With r²SCAN, we obtain for La6FeCu2 (space group P21/c) a per-atom electron population of the occupied La(5d) states of 2.3, an occupied La 5d band center relative to the Fermi level of -1.35 eV, a per-atom electron population of the occupied La(4f) states of 0.2, an occupied La 4f band center relative to the Fermi level of -1.18 eV, a per-atom electron population of the occupied Fe(3d) states of 7.0 and an occupied Fe 3d band center relative to the Fermi level of -1.56 eV.